DFT results

compound & symmetry & case & theory & ω at 50% κph accumulation [cm⁻¹] & ω at 90% κph accumulation [cm⁻¹] \\
\hline
La4O4SeS2 & Amm2 & at 300 K & r2SCAN & 55 & 141 \\
tetragonal Al₂BiS₄ & P4/nnc & temperature: 600 K & r2SCAN & 35 & 243 \\
MnAl12 & Im-3 & at 300 K & r2SCAN & 108 & 262 \\
α-O₄TeV & - & temperature: 600 K & r²SCAN+U+rVV10 & 61 & 325 \\
monoclinic CoCr₂Se₄ & C2/m & temperature: 300 K & r2SCAN & 60 & 135 \\
monoclinic CoSSn & P2₁/c & temperature: 600 K & r2SCAN & 52 & 111 \\
Sr2Ca(BO3)2 & C2/m & at 600 K & r2SCAN & 67 & 311 \\
tetragonal AsB₂P & I4̄2d & temperature: 600 K & r2SCAN & 139 & 202 \\
monoclinic BiSeTe & C2/m & temperature: 600 K & r²SCAN+rVV10 & 25 & 61 \\
orthorhombic CoMnO₄ & Pmc2₁ & temperature: 600 K & r²SCAN+U+rVV10 & 158 & 313 \\
alpha-gadolinium sesquisulfide & - & temperature: 600 K & r2SCAN & 49 & 128 \\
botallackite (copper oxychloride) & - & temperature: 300 K & r²SCAN+rVV10 & 60 & 195 \\
monoclinic Ge₃Ni₅ & C2/c & temperature: 300 K & r2SCAN & 63 & 193 \\
orthorhombic BiPSr₃ & Pnma & temperature: 600 K & r²SCAN+rVV10 & 35 & 151 \\
ScZr3F15 & R-3c & at 600 K & r2SCAN & 74 & 249 \\
Lu2CdSe4 & Fd-3m & at 300 K & r²SCAN+rVV10 & 24 & 67 \\